Simulation summary

Task: estimate the r2SCAN ΔSCF on r2SCAN+rVV10 geometries result for an O atom (bonded to Ru, and to Hf of the surface) of intact adsorbed RuO4 on surface-fluorinated monoclinic HfO2(001) bearing 7.6 bridging fluorine atoms per square nanometer (coverage = 0.95/nm2) (remark: its lab check passed, but had no case like this; one of several forms of this termination; the surface is metastable, as it has a lower form; less sure, as electrons probably drifted into a level that the hole pulls down).
Answer: O 1s binding energy (referenced to the vacuum level of the adsorbate-free surface, calibrated to one measured line) 538.30 eV, binding energy offset of the oxygen 1s photoemission peak from the substrate's own peak 1.86 eV and core-hole screening contribution to the O 1s BE shift relative to the substrate signal -0.47 eV

Task: estimate the HISS result for a regular Si-Si bond with added H and OH near the interface of SiO2 on Si(001) (model 3) (1.6 Å into the Si from interface 1) (remark: one site in one model; a lower structure may be missing; its rebonding leaves an atom further out short of a bond; its depth differs with its charge; not checked against measurements).
Answer: binding energy (positive if bound) relative to a free H atom and a free OH radical (charge +1 before and after) 6.26 eV

Q: What does optB86b-vdW on r2SCAN geometries give for Li migration by the vacancy mechanism in Nb in Im-3m (on Nb's site, paired with a vacancy of Nb) (remark: the same calculation in r2SCAN missed its lab check on differences between solutes)?
A: The Ea for diffusion, equilibrium cv is 3.19 eV and the Q at fixed vacancy concentration is 0.39 eV.

Q: What does r2SCAN+rVV10 give for m-phase (P21/c) ZrO2 containing 12.5 at.% Al on a cation basis and compensating V_O on 3.12% of the O sites, with Al successively filling adjacent cation planes parallel to (001) of the polar phase (no external stress, supercell composition Zr28Al4O62) (remark: the monoclinic phase is strongly distorted)?
A: The ⟨Z*⟩ of Al is 3.29 e, the ⟨Z*⟩ of Zr is 5.18 e and the ⟨Z*⟩ of O is -2.55 e.

Q: What does r2SCAN meta-GGA give for an O vacancy holding one H in amorphous SnO2 (charge +1, with H bonded to Sn at 1.69 Å, and 2.65 Å from the nearest O) (remark: a learned potential made the glass; this method's wavenumbers just missed their lab check)?
A: The top harmonic frequency among the H vibrations is 1980 cm^-1 and the Bader charge on H is -0.26 e.

Q: What does LAK on r2SCAN geometries give for a Ga atom (bonded to 4 O at 1.84 to 1.88 Å) (the higher in coupling of 2 such) in amorphous In-Ga oxide (In:Ga = 1:5) (defect-free, quenched sample 8) (remark: such values missed their lab check; a learned potential made the glass)?
A: The nuclear quadrupole coupling constant C_Q of ⁷¹Ga is 10.9 MHz.

Task: estimate the PBEsol ΔSCF on r2SCAN+rVV10 geometries result for a Cl atom (in CH3AlCl; bonded to Al, and to La of the surface; accepting 2 H bonds from O) of the adsorbed product of the step O-H* + AlMe2Cl → O-AlMeCl* + CH4 on hexagonal La2O3(0001) hydroxylated to 10.0 OH groups/nm² (coverage = 0.83/nm2) (remark: its lab check passed, but had no case like this; one of several forms of this termination; the surface is metastable, as it has a lower form; the product may have lower forms; a little less sure, as it converged slowly).
Answer: Cl 2p3/2 binding energy (referenced to the vacuum level of the adsorbate-free surface, calibrated to one measured line) 202.97 eV

Q: What does r2SCAN meta-GGA give for a fluorine interstitial paired with a strontium-for-zirconium substitution (F_i–Sr_Zr) in monoclinic ZrO2 in P21/c (net charge -3 e)?
A: The Bader charge on a single O atom at 2.1 Å from the defect centre is -1.28 e, the Bader charge on a single O atom at 2.2 Å from the defect centre is -1.27 e, the O QTAIM charge (single atom, 2.7 Å from the defect centre, lower-valued of 2 site types there) is -1.36 e, the Bader charge on a single O atom at 2.7 Å from the defect centre, the higher of 2 distinct values there is -1.29 e, the Bader charge on a single Zr atom at 2.8 Å from the defect centre is 2.64 e and the Bader charge on a single O atom at 2.9 Å from the defect centre is -1.30 e.